Calculated properties

[r2SCAN meta-GGA] Na3Ge3TaSi2O14 in P1, (10-2) surface (remark: may be polar): γ_surf = 1.25 J m⁻²
[r2SCAN meta-GGA] Pt14CuGe in P-1, no spin: mass per unit volume = 19.78 g cm⁻³, atomisation energy per atom = 5.54 eV per atom, density of states at the Fermi level = 1.305 per eV per atom